First-principles data

| Compound | Case | Functional | Remark | Nuclear quadrupole interaction constant C_Q(¹¹⁵In) [MHz] |
|---|---|---|---|---|
| amorphous In-Ga-Zn oxide (In:Ga:Zn = 3:1:2) | In atom (bonded to 5 O at 2.09 to 2.19 Å), defect-free, quenched sample 3 | HSE06 on r²SCAN geometries | such values missed their lab check, which had only other elements; a learned potential made the glass; the sign means little, as η is near 1 | 239 |